Task: estimate the DFT (r2SCAN) result for an O atom (bonded to 2 In and 2 Ga; 3.88 Å from the defect) at an O vacancy holding two H (charge +2; as one H on metal and a hydroxyl; the missing O was bonded to 2 In, 1 Ga and 1 Zn; nearest metals Ga at 1.7 Å, Zn at 2.0 Å, In at 2.6 Å, In at 2.9 Å and Ga at 3.1 Å) in amorphous InGaZnO4 of low density (5.53 g/cm³) (remark: not checked against measurements; a learned potential made the glass; without the cell's charged background, about 0.2 eV higher per unit of positive charge; with the core hole its sign may differ).
Answer: initial-state O 1s binding-energy shift (relative to its element's mean in the defect-free film) 0.19 eV and initial-state O 1s binding-energy shift (relative to the same atom without the defect) 0.12 eV